DFT results

Ir1 Li1 Nb1 Tl1 (space group F-43m, #216) was studied in PBEsol, where its lowest optical phonon at the zone centre (negative if imaginary) equals 148.4 cm⁻¹ and its birefringence (extraordinary less ordinary index) equals 0.000.

ordered NaSn0.5Ge0.5Br3 (space group R3, #146) was studied in HSE06 (remark: doubtful: the cell's symmetry or starting geometry may have kept it from a lower structure), where its lowest optical phonon at the zone centre (negative if imaginary) equals -48.32 cm⁻¹.

Within LDA, MgHfN2 (space group R-3m) is found to have a lowest optical phonon at the zone centre (negative if imaginary) of 171.5 cm⁻¹.

Ge4 O1 S7 (space group P1, #1) was studied in MACE-MPA-0 (machine-learned potential), where its lowest optical phonon at the zone centre (negative if imaginary) equals 42.62 cm⁻¹.